r²SCAN gives a (001)-oriented Mn₃Co₄Si surface (space group I4/mmm) a surface energy of 2.3 J/m².
r²SCAN gives a (211)-oriented cubic perovskite BaZrO₃ surface a surface energy of 1.4 J/m².
r²SCAN gives a (116)-oriented CaPd₂Ag surface (space group I4/mmm) a surface energy of 1.0 J/m².
r²SCAN gives the (110) surface of Ba5Sb2O2 (space group Cc) a surface energy of 0.5 J/m².
r²SCAN gives a (102̄)-oriented Sc₆Cu₂O surface (space group P2₁/c) a surface energy of 1.7 J/m².
r²SCAN gives the (112) surface of NdAu2Ge2 (space group I4/mmm) a surface energy of 0.9 J/m².
r²SCAN gives a (110)-oriented monoclinic BaBiO₃ surface (space group C2/m) a surface energy of 0.7 J/m².
r²SCAN predicts that the (001) surface of KNb4O6 (space group P4/mmm) has a surface energy of 0.9 J/m².
r2SCAN+rVV10 gives a (101̄2)-oriented BaMg₂P₂ surface (space group P3̄m1) a surface energy of 0.8 J/m².
r²SCAN gives the (01-15) surface of YMgCu10 (space group R3m) a surface energy of 1.6 J/m².
r2SCAN+U gives a (101̄7)-oriented NaBi₂FeO₆ surface (space group R3) a surface energy of 0.7 J/m².
r2SCAN+U+rVV10 gives a (110)-oriented B-site ordered inverse spinel NiFe₂O₄ surface (space group P4₁22) (remark: may be polar) a surface energy of 1.9 J/m².